{"compound": "PtMn", "space_group": "P4/mmm", "system": "neutral Pt-on-Mn antisite, 32-atom cell, Pt-rich", "method": "MACE-MPA-0 (machine-learned potential)", "remark": "doubtful: it relaxed to a cell whose proportions differ from the given one's by over 8%", "defect formation energy [eV]": -0.4}
{"compound": "In3GaTe2Se2", "space_group": "C2", "system": "(100) surface, 4.1 Å film", "method": "hybrid DFT (HSE06)", "calculated band gap [eV]": 2.1}
{"compound": "Fe2PtPd", "space_group": "Pmmm", "method": "SevenNet-l3i5 (machine-learned potential)", "shear modulus (Hill average) [GPa]": 48.61, "Young's modulus (Hill average) [GPa]": 132.2, "Poisson's ratio (Hill average)": 0.360, "longitudinal speed of sound in a polycrystal [km/s]": 4.295, "transverse speed of sound in a polycrystal [km/s]": 2.009, "elastic Debye temperature [K]": 277.8}
{"compound": "V2N3", "space_group": "P-3m1", "system": "(10-10) surface, 4.8 Å film", "method": "DFT (r2SCAN)", "remark": "doubtful: it includes the strain energy of another functional's geometry", "surface energy [J/m²]": 2.2}